Simulation summary

Task: estimate the rev-vdW-DF2 result for the band of the O-H stretch of OH bonded to In (one mode per cell) at the reacting site after the step In-O-H* + HfCl4 → In-O-HfCl3* + HCl (earlier: InMe3 binds at O-H and loses Me as CH4, then H2O replaces the grafted group's Me with OH, releasing CH4 (twice)) on (101) surface of α-cristobalite SiO2 with 4.9 Q³ silanols/nm² (simulation cell of 1.6 nm²) (remark: such values missed their lab check in r2SCAN+rVV10; the product may have lower forms).
Answer: harmonic frequency 3687 cm-1